amorphous Ga2O3, Ga atom (bonded to 4 O; 2.84 Å from the defect) at an O vacancy holding two H (charge +2; as one H on metal and a hydroxyl; the missing O was bonded to 4 Ga; nearest metals Ga at 1.8 Å, Ga at 2.1 Å, Ga at 2.2 Å, Ga at 2.4 Å and Ga at 3.3 Å)
functional: HSE06 on r²SCAN geometries
remark: such values missed their lab check; a learned potential made the glass
⁷¹Ga NMR quadrupolar coupling parameter C_Q: -19.1 MHz

a-InGaZnO4 (low density, 5.24 g/cc), Ga atom (bonded to 4 O and 1 H; to 4 O without the defect; 1.79 Å from the defect) at interstitial H (charge -1; as H on metal; nearest metals Ga at 1.6 Å, Ga at 1.8 Å, Ga at 2.6 Å, Zn at 2.7 Å and Zn at 3.4 Å)
functional: LAK on r²SCAN geometries
remark: such values missed their lab check; a learned potential made the glass; usually not the lowest form at this charge
⁷¹Ga NMR quadrupolar coupling parameter C_Q: 11.6 MHz

amorphous indium-gallium oxide (1:1 In:Ga), Ga atom (bonded to 4 O at 1.82 to 1.92 Å), defect-free, melt-quenched sample 4
functional: HSE06 on r²SCAN geometries
remark: such values missed their lab check; a learned potential made the glass
⁷¹Ga NMR quadrupolar coupling parameter C_Q: -11.5 MHz

amorphous gallium-zinc oxide (1:1 Ga:Zn), Ga atom (bonded to 4 O; 3.56 Å from the defect) at interstitial H (charge -1; as H on metal; nearest metals Zn at 1.7 Å, Zn at 1.9 Å, Ga at 2.4 Å, Ga at 3.2 Å and Zn at 3.3 Å)
functional: r2SCAN meta-GGA
remark: such values missed their lab check; a learned potential made the glass; usually not the lowest form at this charge
⁷¹Ga NMR quadrupolar coupling parameter C_Q: 27.0 MHz
electric field gradient asymmetry parameter: 0.37

amorphous multicomponent oxide with In, Ga and Zn cations in a mole ratio of 1:3:6, Ga atom (bonded to 4 O; 3.18 Å from the defect) at interstitial H (charge +1; as a hydroxyl; nearest metals Ga at 2.4 Å, Zn at 2.4 Å, Zn at 2.6 Å, Ga at 3.2 Å and Zn at 3.4 Å)
functional: r2SCAN meta-GGA
remark: such values missed their lab check; a learned potential made the glass
⁷¹Ga NMR quadrupolar coupling parameter C_Q: 13.7 MHz
electric field gradient asymmetry parameter: 0.28

amorphous In-Ga-Zn oxide (In:Ga:Zn = 1:2:1), Ga atom (bonded to 4 O; 3.52 Å from the defect) at an O vacancy (charge 0; the missing O was bonded to 3 Ga; nearest metals Ga at 1.6 Å, Ga at 1.8 Å, Ga at 2.4 Å, Zn at 2.7 Å and Ga at 3.5 Å)
functional: r2SCAN meta-GGA
remark: such values missed their lab check; a learned potential made the glass
⁷¹Ga NMR quadrupolar coupling parameter C_Q: -16.7 MHz
electric field gradient asymmetry parameter: 0.81

amorphous Ga-Zn oxide (Ga:Zn = 1:2), Ga atom (bonded to 5 O; to 4 O without the defect; 3.68 Å from the defect) at interstitial H (charge -1; as H on metal; nearest metals Ga at 1.6 Å, Zn at 1.8 Å, Zn at 2.8 Å, Ga at 2.9 Å and Ga at 2.9 Å)
functional: r2SCAN meta-GGA
remark: such values missed their lab check; a learned potential made the glass; usually not the lowest form at this charge
⁷¹Ga NMR quadrupolar coupling parameter C_Q: 15.4 MHz
electric field gradient asymmetry parameter: 0.43

amorphous Ga-Zn oxide (Ga:Zn = 2:1), Ga atom (bonded to 5 O at 1.87 to 2.18 Å), defect-free, quenched sample 2
functional: r²SCAN with semicore states
remark: such values missed their lab check; a learned potential made the glass; the sign means little, as η is near 1
⁷¹Ga NMR quadrupolar coupling parameter C_Q: 14.7 MHz

amorphous multicomponent oxide with In, Ga and Zn cations in a mole ratio of 5:1:6, Ga atom (bonded to 5 O at 1.81 to 2.09 Å), defect-free, melt-quenched sample 4
functional: HSE06 on r²SCAN geometries
remark: such values missed their lab check; a learned potential made the glass
⁷¹Ga NMR quadrupolar coupling parameter C_Q: 10.9 MHz

amorphous multicomponent oxide with In, Ga and Zn cations in a mole ratio of 1:1:4, Ga atom (bonded to 4 O at 1.81 to 1.87 Å), defect-free, melt-quenched sample 1
functional: LAK on r²SCAN geometries
remark: such values missed their lab check; a learned potential made the glass; the sign means little, as η is near 1
⁷¹Ga NMR quadrupolar coupling parameter C_Q: 13.0 MHz

amorphous multicomponent oxide with In, Ga and Zn cations in a mole ratio of 2:3:1, Ga atom (with a share of the trapped electrons; neighbours O at 1.90, 1.93 and 1.98 Å; nearest metal Ga at 2.40 Å; 2.52 Å from the defect) at interstitial H (charge -1; as a hydroxyl; nearest metals Zn at 2.5 Å, Ga at 2.5 Å, Ga at 2.6 Å, Ga at 2.8 Å and Ga at 3.2 Å)
functional: HSE06 on r²SCAN geometries
remark: such values missed their lab check; a learned potential made the glass; metals trap two of the electrons, and in HSE06 such forms are almost never as stable as charge +1
⁷¹Ga NMR quadrupolar coupling parameter C_Q: 39.2 MHz
electric field gradient asymmetry parameter: 0.46

amorphous In-Ga-Zn oxide (In:Ga:Zn = 3:1:2), Ga atom (bonded to 4 O at 1.80 to 1.91 Å), defect-free, quenched sample 6
functional: HSE06 on r²SCAN geometries
remark: such values missed their lab check; a learned potential made the glass
⁷¹Ga NMR quadrupolar coupling parameter C_Q: 26.3 MHz

amorphous multicomponent oxide with In, Ga and Zn cations in a mole ratio of 1:3:2, Ga atom (bonded to 5 O at 1.82 to 2.26 Å), defect-free, melt-quenched sample 3
functional: HSE06 on r²SCAN geometries
remark: such values missed their lab check; a learned potential made the glass
⁷¹Ga NMR quadrupolar coupling parameter C_Q: 29.9 MHz

amorphous indium-gallium oxide (3:1 In:Ga), Ga atom (bonded to 5 O; 2.69 Å from the defect) at an O vacancy holding one H (charge -1; as H on metal; the missing O was bonded to 3 In and 1 Ga; nearest metals Ga at 1.3 Å, In at 1.7 Å, In at 2.6 Å, In at 2.6 Å and In at 3.7 Å)
functional: r2SCAN meta-GGA
remark: such values missed their lab check; a learned potential made the glass; metals trap two of the electrons, and in HSE06 such forms are almost never as stable as charge +1; the sign means little, as η is near 1
⁷¹Ga NMR quadrupolar coupling parameter C_Q: 15.6 MHz
electric field gradient asymmetry parameter: 0.92

amorphous multicomponent oxide with In, Ga and Zn cations in a mole ratio of 1:4:1, Ga atom (bonded to 5 O; 3.98 Å from the defect) at interstitial H (charge +1; as a hydroxyl; nearest metals Ga at 2.5 Å, In at 2.7 Å, Ga at 2.8 Å, In at 3.1 Å and Ga at 3.2 Å)
functional: HSE06 on r²SCAN geometries
remark: such values missed their lab check; a learned potential made the glass
⁷¹Ga NMR quadrupolar coupling parameter C_Q: -20.0 MHz

amorphous indium-gallium oxide (1:5 In:Ga), Ga atom (bonded to 5 O at 1.91 to 2.03 Å), defect-free, melt-quenched sample 1
functional: r²SCAN with semicore states
remark: such values missed their lab check; a learned potential made the glass
⁷¹Ga NMR quadrupolar coupling parameter C_Q: 10.9 MHz